Computed values

LiGeS (R3̄m) was studied in HSE06, where its total magnetic moment per atom equals 0.00 Bohr magnetons per atom. HgBaGe₂Se₆ (P1) was studied in r²SCAN, where its volume equals 28.7 Å3/atom.